Simulation summary

LiFeF4 (space group Pbcn)
functional: hybrid DFT (HSE06)
computed min. direct gap: 5.34 eV
mass per unit volume: 3.68 g/cm³